Calculated properties

When Ta2CoNiH3 in Cm, #8 is calculated with r2SCAN, the magnetization M is 0.00 μ_B/atom. We ran HSE06+D3 on LiGe2P3 in Imm2 and found that its magnetization M is 0.00 μ_B/atom. We ran r²SCAN+rVV10 on dirubidium manganese tetrachloride in I4/mmm, #139 and found that its magnetization M is 0.00 μ_B/atom. We ran r2SCAN on SrBiAlO4 in Cm, #8 and found that its magnetization M is 0.00 μ_B/atom.